Calculated properties

| crystal | space group | theory | heat of formation [eV atom⁻¹] |
|---|---|---|---|
| ZrNbAl4 | F-43m | WC | -0.41 |